crystal; space group; case; functional; remark; result
a-WO3 surface (4.1 OH nm⁻²) representing the native oxide of tungsten; -; "reaction O-[C3H9Si]* + Hf(NMe2)4 → O-Hf(NMe2)3* + [C3H9Si]NMe2 (Hf(NMe2)4 = tetrakis(dimethylamido)hafnium) at a full inhibitor layer of (dimethylamino)trimethylsilane (bound by SiMe3(NMe2) + H* → SiC3H9* + C2H7N; 2.7 per nm²), less one molecule per cell,, 1.46 nm² cell"; optB88-vdW//r²SCAN+rVV10; "not checked against measurements; one patch of a glass that a learned potential made"; "final-state energy with products adsorbed, relative to reactants at infinite separation -0.10 eV; reaction energy between isolated reactants and isolated products -0.84 eV"
one cobalt atom on an unsupported 1T-ZrS2 monolayer with two sulfur vacancies, one on each side, at the closest possible distance; -; -; RPBE on r²SCAN+rVV10 geometries; "the same calculation in r2SCAN+rVV10 missed its lab check; the empty opening is metastable"; "adsorption energy at the most stable site, relative to the isolated atom (positive = bound) 4.11 eV; E_TS − E_free atom for penetration through the sheet -2.45 eV; most favorable site energy, adatom on the perfect sheet as reference -0.75 eV; energy of the penetration transition state referenced to the adatom on the pristine sheet 0.91 eV"
gaseous SO2Cl2; -; name: sulfuryl chloride; r²SCAN-D4//ωB97X-D3(BJ); this method's mean absolute error is over its lab check's limit; adiabatic EA 2.96 eV
decomposition of surface-bound AlHI2 to surface-bound AlHI and iodine adatom on Mo(110); -; -; harmonic transition-state theory on RPBE//rev-vdW-DF2; -; log10 γ at 300 °C, γ = reaction probability per gas-surface collision 0.0
one Fe atom on free-standing monolayer h-BN with a 21.8° tilt boundary of pentagons and heptagons, with B-B bonds; -; -; r²SCAN+rVV10; "not checked against measurements; assumes that the spin changes freely"; "through-layer migration barrier for an atom landing on the upper face, relative to its landing site 1.83 eV; penetration barrier from below, relative to the landing site 1.61 eV"
bare (110) face of NiAl; -; "surface Ni atom (bonded to 6 Al and 4 Ni, and to W of the adsorbate; 0.1 Å below the adsorbate-free surface's top heavy atom) beside reacted W(CO)6 (split into C5O5W (on Al and Ni) and CO (on Ni)), coverage 1.08 per nm²"; r²SCAN ΔSCF on r²SCAN+rVV10 geometries; "its lab check passed, but had no case like this; other products may be lower"; "Ni 2p3/2 core-electron binding energy (CEBE) from E_F on a scale anchored to one measured line 852.58 eV; E_B(Ni 2p3/2) − E_B(substrate Ni 2p3/2) -0.29 eV; Ni 2p3/2 BE shift from the substrate line (initial-state part only) -0.34 eV; final-state (screening) contribution to the Ni 2p3/2 binding energy shift from the substrate line 0.05 eV"
a free-standing (001) film of 3 cation layers cut from rutile (P42/mnm) SnO2; -; bare; r²SCAN+rVV10; not checked against measurements; "surface stress f along the 4.75 Å cell axis (f > 0 for tension) 2.68 N/m; surface stress component perpendicular to the 4.75 Å axis (positive in tension) 2.68 N/m; absolute off-diagonal component of the surface stress tensor, with one axis along the 4.75 Å cell edge 3.07 N/m"
Pb substituting for Al at the Σ5 (210)[001] symmetric tilt grain boundary in fcc Al; -; one Pb atom per 0.18 nm² of boundary, pulled along its normal at 0 K with the lateral lattice held, 32-site bicrystal 4.0 Å across at its narrowest with boundaries 15 Å apart, strain counted from the clean bicrystal's length; r²SCAN; not fully relaxed; "radius of the largest empty sphere between nuclei at 21% strain 3.4 Å; largest lateral slip between neighbouring atoms (at 21% strain) 2.7 Å"
wurtzite AlN with Y on 41.7% of the cation sites; -; stress-free, one quasi-random Al28Y20N48 cell, uniform polarization reversal through the layered hexagonal structure; r²SCAN; -; P_s along c (ΔP/2) 98.8 μC/cm²
Ru(0001)-(2×2) with 0.25 ML of O in hcp sites; -; "surface Ru atom (bonded to 9 Ru, and to C of the adsorbate; 1.2 Å below the adsorbate-free surface's top heavy atom) beside the adsorbed product of the step Pt(MeCp)Me3 → C9H15Pt* + H* (Pt(MeCp)Me3 dissociates at a C-H bond of the ring's methyl), coverage 0.99 per nm²"; PBEsol ΔSCF on r²SCAN+rVV10 geometries; "its lab check passed, but had no case like this; the product may have lower forms"; "Ru 3d5/2 core-electron binding energy (CEBE) from E_F on a scale anchored to one measured line 279.61 eV; E_B(Ru 3d5/2) − E_B(substrate Ru 3d5/2) -0.38 eV"
clean (110) surface of tungsten; -; "reaction AlCl3 → AlCl2* + Cl* at a full inhibitor layer of aniline (bound by aniline → C6H6N* + ½ H2; 2.0 per nm²), 1.48 nm² cell"; optB88-vdW//r²SCAN+rVV10; not checked against measurements; "transition-state energy relative to the separated reactants -2.28 eV; transition-state energy relative to the adsorbed state 0.22 eV; final-state energy with products adsorbed, relative to reactants at infinite separation -2.61 eV"
a-Si3N4 slab terminated by NH2 (4.3 nm⁻²) and NH (4.3 nm⁻²); -; "reaction Ru(chd)(CO)3 → RuC9H8O3(NH2)* (in which the surface's Si-N bond parts, with what it took from the surface in brackets; Ru(chd)(CO)3 = tricarbonyl(1,3-cyclohexadiene)ruthenium) at a full inhibitor layer of acetylacetone (enol) (bound by Hacac + NH2* → C5H7O2* + NH3; 3.4 per nm²), less one molecule per cell,, 1.16 nm² cell"; HSE06-D3(BJ)//r²SCAN+rVV10; "not checked against measurements; its edge-sharing tetrahedra may be unusually reactive; one patch of a glass that a learned potential made; the slab has a lower form"; final-state energy with products adsorbed, relative to reactants at infinite separation 0.45 eV
amorphous SiO2 with 4.1 F per nm²; -; etch step (*O)2SiF2 + CHF3(g) → (*O)SiF3 + *OCHF2 (CHF3 breaking the Si-O back bond), at the Si that starts bonded to F at 1.56, F at 1.58, O at 1.60 and O at 1.61 Å, whose 1.61 Å bond breaks, 1.45 nm² cell; r²SCAN+rVV10; "one edge is a state of the slab's back; one patch of a glass that a learned potential made; one site of one small amorphous model; the surface is metastable, as it has a lower form"; "highest occupied orbital energy of the initial slab on the absolute vacuum scale -8.84 eV; E_LUMO − E_vac of the slab before reaction -2.35 eV"
isolated slab with 7 metal-atom layers built from bulk P21/c ZrO2 in the (011) orientation; -; bare; r²SCAN+rVV10; "not checked against measurements; the k-mesh can miss a band edge"; "ionization energy of the surface with the higher vacuum level 6.40 eV; ionization energy (IE) on the side with the lower vacuum energy 6.01 eV; electron affinity E_ea of the termination with the higher vacuum energy 2.47 eV; electron affinity of the surface with the lower vacuum level 2.08 eV; calculated energy band gap (counting any surface states) 3.93 eV"
hexafluorobutadiene adsorbed on bare monoclinic HfO2(-111); -; coverage 0.76 per nm², intact; rev-vdW-DF2//r²SCAN+rVV10; "not checked against measurements; at best metastable, as a reacted form is lower in r2SCAN+rVV10"; adsorption energy (negative if bound) -1.53 eV
amorphous InGaZnO4; -; "O atom (bonded to 3 In and 1 Ga; 3.58 Å from the defect) at an O vacancy holding one H (charge -1; as H on metal; the missing O was bonded to 3 In and 1 Ga; nearest metals In at 2.1 Å, In at 2.3 Å, Ga at 2.4 Å, In at 2.6 Å and Ga at 3.7 Å)"; LAK on r²SCAN geometries; "such values missed their lab check; a learned potential made the glass; metals trap two of the electrons, and in HSE06 such forms are almost never as stable as charge +1"; ¹⁷O NMR quadrupolar coupling parameter C_Q -1.82 MHz
AlN; P63mc; ordered alloy with Y on 1 of 8 Al sites, wurtzite structure, neutral Al7YN8 cell of symmetry P3m1, in tension along [0001], other stresses relaxed; GGA-PBEsol; "not checked against measurements; earlier instabilities weren't tested"; solute-induced relative change in the host's ideal strength in tension -27.5 %
tetragonal (P42/nmc) ZrO2 with Si on 18.8% of the cation sites; -; stress-free, one quasi-random Zr26Si6O64 cell; r²SCAN+rVV10; the tetragonal cell is distorted, and is tetragonal only on average; volume per cation 32.93 Å³
dissociation of adsorbed SiH3F into adsorbed SiH3 and F on Mo/Si-terminated tetragonal MoSi2(110); -; -; rev-vdW-DF2; not checked against measurements; energy change of the surface reaction, each species adsorbed on its own 0.37 eV
single Ag_Al defect 1.1 Å beneath the Al-terminated Al3Ta(110) surface; -; -; RPBE on rescaled rev-vdW-DF2 geometries; the same calculation in rev-vdW-DF2 missed its lab check on pure metals; "substitutional formation energy E_form (Ag supplied by solid silver, Al removed to solid aluminum) 1.02 eV; energy change on moving the impurity to this site from an equivalent site 4.0 Å below the surface -0.30 eV"
free-standing (001)-oriented anatase TiO2 film (I41/amd, 6 cation layers thick); -; 2×2 cell, with 3 NH3 taken up on each face per 57 Å² cell; one-shot HSE06 on r²SCAN+rVV10 orbitals and geometries; "not checked against measurements; sensitive to the arrangement of H"; ionization energy shift with respect to the bare film (referenced to the bulk band edge, average of both faces) -1.92 eV
gas-phase dissociative electron attachment e⁻ + MoCl4(PMe3)2 → MoCl3(PMe3)2⁻ + Cl; -; -; ωB97M-V//ωB97X-D3(BJ); not checked against measurements; thermochemical threshold at 0 K 1.39 eV
(3 NH2 + NH3)/GaN(0001) with one adsorbate atop every surface Ga; -; "band of the antisymmetric deformation of NH3 bonded to Ga (mixed with the scissor of NH2 bonded to Ga; 6 modes per cell), 1.0 nm² cell"; r²SCAN+rVV10; the slab has an unscreened polarization field; "harmonic band position averaged over modes with intensities as weights 1665 cm^-1; harmonic frequency of the deuterated isotopologue (D replacing H) 1201 cm^-1"
wurtzite GaN co-doped with Ca (16.7% of cation sites) and Zr (16.7% of cation sites); -; stress-free, one quasi-random Ga32Ca8Zr8N48 cell; r²SCAN+rVV10; the same calculation in HSE06 missed its lab check; calculated energy band gap (counting any defect levels) 1.70 eV